When Mn5Co6Si [Immm] is calculated with r²SCAN, the shear modulus of elasticity is 129 GPa and the Young's modulus (Y) is 322 GPa.